Simulation summary

In experiments on AgAlTe2 (I-42d), the band gap is 2.27 eV (chalcopyrite, 300 K). TASK predicts that AgAlTe₂ (silver aluminum telluride) [#122] (on the r2SCAN+rVV10 structure) has a theoretical smallest direct gap of 2.63 eV.
vdW-DF-cx predicts that SrBi₂O₆ [#162] has a theoretical smallest direct gap of 1.54 eV.